DFT results

Q: What does PBE give for Ga2AlAs3 (space group P3m1)?
A: The volume is 24 Å³/atom.

Task: estimate the PBEsol result for the (110) surface of Mn2CoAu (space group P4/mmm) (8.4 Å thick layer) (remark: not the ground state).
Answer: surface energy 1.9 J/m2

Task: estimate the MACE-MPA-0+D3(BJ) (machine-learned potential) result for Ca3MgSi2 (space group Pn-3m).
Answer: transverse speed of sound in a polycrystal 3.348 km/s and elastic Debye temperature 369.5 K

Q: What does PBE give for a Bi_{Pb} center in MgAu2PbSn2 (space group R3m) (sublattice concentration 1/4) (remark: doubtful: it includes the strain energy of another functional's geometry)?
A: The substitution energy is 0.1 eV.

Task: estimate the PBEsol result for a neutral Ga interstitial in GaAlP2 (space group R3m) (28-atom cell, from the pure elements).
Answer: formation energy 3.2 eV

Q: What does PBE give for a two-dimensional (2D) nanosheet of ordered W0.5Mo0.5O3 (space group Amm2) (thickness 1 layer) (remark: doubtful)?
A: The ionization potential is 8.1 eV.

Q: What does PET-MAD-S 1.6 (machine-learned potential) give for the (001) surface of alpha-zinc diphosphide (space group P4_32_12) (4.6 Å thick layer)?
A: The surface energy is 0.6 J/m2.

Q: What does PET-OMAD-S (machine-learned potential) give for Ta2Nb4C3 (space group C2/m)?
A: The lowest optical phonon at the zone centre (negative if imaginary) is 110.6 cm⁻¹.

Q: What does GLLB-SC give for the (0001) surface of ordered Si0.5Ge0.5 (space group R-3m) (12.8 Å slab, dangling bonds saturated with H)?
A: The calculated smallest direct gap is 1.786 eV.

Q: What does MS2 give for a neutral H interstitial in Zr2TaC2N (space group I4/mmm) (30-atom cell)?
A: The density of states within about 0.4 eV of the Fermi level is 0.258 states/eV per atom.

Task: estimate the PBE result for a neutral Vac_{Si} center (site 1 of 3) in Si6GeC5 (space group P31m) (36-site supercell) (remark: doubtful).
Answer: net spin moment of the cell 0.459 μB and largest spin moment on one atom 0.033 μB

Task: estimate the PBE+D3(BJ) result for Al5InP5As (space group R3) (remark: doubtful: it includes the strain energy of another functional's geometry).
Answer: formation energy -0.5 eV/atom